Computed values

## distorted cubic TaN(100) without adsorbates, surface N atom (bonded to 5 Ta, and to In of the adsorbate; 0.6 Å below the adsorbate-free surface's top heavy atom) beside intact adsorbed InMe3, coverage 0.65 per nm²
r2SCAN+rVV10 results
remark: the thin slab distorts; the surface is metastable, as it has a lower form; at best metastable, as a reacted form is lower
N-Ta bond length (min): 2.19 Å
N-Ta bond length (max): 2.38 Å
surface–adsorbate N–In bond length: 2.27 Å